When orthorhombic Zr$_3$Te (Amm2, orthorhombic) is calculated with DFT-PBEsol, the shear modulus of elasticity is 38 GPa and the Young's modulus of elasticity is 102 GPa. Experimentally, ZrAl3 (phase not stated) has a Young's modulus of 196 GPa (phase of the measured sample not explicitly stated). When hexagonal ZrAl$_3$ (zirconium trialuminide) (P6$_3$/mmc, hexagonal) is calculated with DFT-r2SCAN, the shear modulus of elasticity is 53 GPa and the Young's modulus of elasticity is 137 GPa. We ran DFT-r2SCAN on rhombohedral InZnMgBiO$_6$ (R3, rhombohedral) and found that its shear modulus of elasticity is 71 GPa and its Young's modulus of elasticity is 184 GPa. We ran DFT-PBEsol on orthorhombic Ir$_2$Mg$_2$Si (Immm, orthorhombic) and found that its shear modulus of elasticity is 59 GPa and its Young's modulus of elasticity is 154 GPa. We ran DFT-r2SCAN on tetragonal Al$_3$Hf$_6$Sc$_2$Y (P4/mmm, tetragonal) and found that its shear modulus of elasticity is 58 GPa and its Young's modulus of elasticity is 144 GPa. When Pr3Ir7Ga2 (R-3m) is calculated with DFT-r2SCAN, the shear modulus of elasticity is 84 GPa and the Young's modulus of elasticity is 219 GPa. We ran DFT-r2SCAN on Sc3CuO (Pm-3m) and found that its shear modulus of elasticity is 74 GPa and its Young's modulus of elasticity is 182 GPa. We ran DFT-r2SCAN on tetragonal AlRh$_4$Ti (I4/mmm, tetragonal) and found that its shear modulus of elasticity is 127 GPa and its Young's modulus of elasticity is 324 GPa.